crystal & space group & system & method & remark & result \\
\hline
t-Hf$_{0.5}$Zr$_{0.5}$O$_{2}$ (space group P42/nmc) with 6.25% La on cation sites, 1.56% compensating V_O and 3.12% uncompensated V_O, each per O site & - & unstressed, disorder represented by a single Hf$_{15}$Zr$_{15}$La$_{2}$O$_{61}$ quasirandom cell & DFT-LDA & not checked against measurements; the tetragonal cell is distorted, and is tetragonal only on average & shortest edge of the pseudocubic cell 5.062 Å; middle edge of the pseudocubic cell 5.064 Å; longest edge of the pseudocubic cell 5.121 Å \\
reactant-side complex (gas-phase protolysis, ScBr$_{3}$ + HI → ScBr$_{2}$I + HBr) & - & spin-zero state & ωB97X-D3(BJ) & - & Sc-Br distance (bond that the reaction breaks) 2.42 Å; Sc-Br Mayer bond order (bond that the reaction breaks) 1.08; H-I distance (bond that the reaction breaks) 1.61 Å; H-I Mayer bond order (bond that the reaction breaks) 0.96; Sc-I distance (bond that the reaction forms) 2.88 Å; Sc-I Mayer bond order (bond that the reaction forms) 0.47 \\
splitting of a free Co(O)H$_{2}$ molecule into neutral CoH$_{2}$ and O fragments & - & - & r2SCAN-D4//ωB97X-D3(BJ) & not checked against measurements; the double hybrid and the other functionals disagree; a species has a lower, rearranged form; the neutral has a lower form & bond dissociation energy at 0 K 4.00 eV \\
amorphous SiO$_{2}$ with 4.1 OH per 100 Å² of surface & - & reaction Mo(cht)(CO)3 → Mo(cht)(CO)2* + CO (Mo(cht)(CO)3 = tricarbonyl(cycloheptatriene)molybdenum), at a gas pressure of 10 Pa, in a 1.45 nm² simulation cell & transition-state theory on r2SCAN+rVV10 & this method missed its lab check on sticking probabilities; one patch of a glass that a learned potential made; the slab has a lower form & log10 of the net rate per site in s⁻¹, ignoring competing reactions (150 °C) -10.0; log10 of the net rate per site in s⁻¹, ignoring competing reactions (250 °C) -8.3; log10 of the net rate per site in s⁻¹, ignoring competing reactions (350 °C) -7.2; log10 of the net rate per site in s⁻¹, ignoring competing reactions (450 °C) -6.3 \\
reaction Ru(cyclo[C(CH(CH2)(CH3))CHCHC(CH3)CHCH])* → Ru* + cyclo[C(CH(CH2)(CH3))CHCHC(CH3)CHCH]* on Ru(10-15) & - & - & r2SCAN+rVV10//rev-vdW-DF2 & the same calculation in rev-vdW-DF2 missed its lab check; the barrier may be far too high, as the path may not begin at the reactant's lowest pose & activation barrier from the adsorbed reactant 1.01 eV \\
non-crystalline SiOCN with 11 atom % H (represented by Si$_{40}$O$_{40}$N$_{18}$C$_{10}$H$_{14}$) & - & one Ar atom, transition state at the bottleneck of one cell, in a ring of 7 Si, 2 N and 5 O atoms, centered 1.81 Å from the nearest atom of the unperturbed glass, shortest contact Ar–O 2.50 Å & r2SCAN+rVV10 & the glass is a bond-switching model & Bader charge of Ar -0.01 e; largest displacement of an atom of the glass 1.46 Å; strain energy of the glass 1.31 eV \\
an isolated pair of neutral Xe and Lu atoms & - & lowest electronic state found, head-on collision, by centre-of-mass energy & scalar-relativistic CCSD(T) & not checked against measurements & distance of closest approach (at 1 eV) 2.688 Å; distance of closest approach (at 3 eV) 2.344 Å; distance of closest approach (at 10 eV) 1.970 Å; distance of closest approach (at 30 eV) 1.636 Å; distance of closest approach (at 100 eV) 1.289 Å; distance of closest approach (at 300 eV) 1.004 Å \\
HCN adsorbed on Si-terminated HfSi(210) (axes b < c < a) & - & - & detailed balance with unit sticking on RPBE//rev-vdW-DF2 & the same calculation in rev-vdW-DF2 missed its lab check on binding energies & log10 of the desorption rate constant in s⁻¹ (200 °C) 7.3; log10 of the desorption rate constant in s⁻¹ (300 °C) 9.0; log10 of the desorption rate constant in s⁻¹ (400 °C) 10.2 \\
BCl2 adsorbed on Mo(321) precovered with 23.4 B per nm² & - & 1.11 nm² cell & rev-vdW-DF2 & the layer has a lower arrangement that the search missed & shortest bond from adsorbate B to surface B 1.74 Å; shortest bond from adsorbate Cl to surface Mo 2.90 Å; longest Cl-B bond length within the adsorbate 1.86 Å \\
alpha-Al2O3 & R-3c & Gd on Al's site, neutral, averaged over directions & r2SCAN + T-matrix and Boltzmann transport & this method missed its lab check; may not be converged in the phonon mesh & lattice thermal conductivity at 300 K (1e17 defects/cm³) 39.5 W/(m K); lattice thermal conductivity at 300 K (1e18 defects/cm³) 39.0 W/(m K); lattice thermal conductivity at 300 K (1e19 defects/cm³) 36.2 W/(m K); lattice thermal conductivity at 300 K (1e20 defects/cm³) 25.3 W/(m K); lattice thermal conductivity at 300 K (1e21 defects/cm³) 10.1 W/(m K) \\
InGaZnO$_{4}$ with an amorphous structure & - & one H2 molecule, lowest-energy site in one cell, centered 2.5 Å from the nearest atom of the pristine glass, shortest contact H–O 2.20 Å & r2SCAN on r2SCAN+rVV10 geometries & not checked against measurements; a learned potential made the glass; for the intact gas, which may also react with the glass & solution energy (from the free gas, negative if bound) 0.03 eV \\
H atom loss on electron ionization of gaseous ScH$_{2}$(NH$_{2}$) leaving a rearranged ScH(NH$_{2}$)⁺ cation and 2 free electrons & - & - & r2SCAN-D4//ωB97X-D3(BJ) & not checked against measurements; a ground state's spin is unsure & thermochemical threshold energy at 0 K 9.40 eV \\
gas-phase reaction CH3C(CH2)OH → CH2C(CH2)OH + H & - & - & rev-vdW-DF2//PBE0-D3(BJ) & not checked against measurements & reaction enthalpy at 298 K 369.5 kJ/mol \\
dissociation step *CH$_{3}$C(C)C → *CH$_{3}$CC + *C on the (111) facet of Ir & - & - & r2SCAN+rVV10//rev-vdW-DF2 & not checked against measurements & reaction energy (each species adsorbed separately) -0.06 eV \\
Si at the coincidence interface of Cu(111) with N-terminated WC-type TaN(0001) & - & one solute atom per 0.66 nm², matched at 4:3 surface cells, rotated by 30°, TaN strained by -0.6% and -0.6% & r²SCAN & not checked against measurements; an idealized interface, with no sites tried inside the TaN; the fracture surfaces are metastable & free-surface segregation energy from a substitutional site in bulk Cu (negative if bound) (solute on the Cu fracture surface) -0.44 eV \\
the aqueous cleavage of the Sn-N bond of Sn(OH)3-NHSn(OH)3 (a cluster model of the oxidised surface of a nitride of Sn) by OH⁻ & - & 3 further explicit waters, etchant at 1 mol/L, hydrolysis & ωB97M-V/SMD//B3LYP-D4 & this method missed its lab check; includes the metal's uptake of water; the metal may hold too few waters; forms with a further bridge, which can be much lower, were left out & Gibbs energy of the reactant complex relative to the separated reactants (25 °C) -139.1 kJ/mol; Gibbs energy of the transition state relative to the separated reactants (Sn-N breaks, 25 °C) -85.2 kJ/mol; Gibbs energy of the product complex relative to the separated reactants (25 °C) -136.2 kJ/mol \\